An ordered monolayer of the amine C4H11N (R-NH2 → RNH2*, R = butyl) on adsorbate-free TiN(100) (3.74 molecules per nm², 1 per cell) was studied in optB88-vdW on rev-vdW-DF2 geometries (remark: this kind of calculation missed its lab check; such changes were mostly too negative; noisy by about 0.05 eV; its size may be too small, as electrons can leak through the layer), where its change in work function after coating (Δφ) equals -1.53 eV.
Within optB86b-vdW on r2SCAN geometries, interstitial Li diffusion in Mo₃Si (Pm-3n) (remark: not checked against measurements) is found to have a migration barrier in all three dimensions of 0.44 eV and a dissolution energy of Li at the rate-limiting saddle point (reference: bulk lithium) of 5.46 eV.
Within RPBE, Ni_3 on clean TiC(100) (lowest form found, unreacted with the surface) (remark: the same calculation in r2SCAN+rVV10 missed its lab check) is found to have a cluster binding energy per atom vs. separated adatoms on the surface (positive = bound) of 0.41 eV, a dissociation energy for loss of one atom as an isolated adatom of 0.59 eV, a formation energy per atom with respect to bulk metal of 0.90 eV and an E_bind per atom, free-atom reference (positive = stable) of 3.24 eV.
Within hybrid DFT (HSE06), the C_O–Hf_Ga pair in monoclinic Ga₂O₃ (in its lowest form at each charge) (remark: not checked against measurements) is found to have a lowest eigenvalue of the elastic dipole tensor in charge state -1, with the Fermi level at the VBM (positive for lattice expansion) of 17.4 eV, a P_2 (principal elastic dipole components ordered P_1 ≤ P_2 ≤ P_3, positive = expansive), q = -1, E_F = E_VBM of 19.6 eV and a largest principal value of the elastic dipole tensor in charge state -1 with the Fermi level at the VBM (positive for lattice expansion) of 22.5 eV.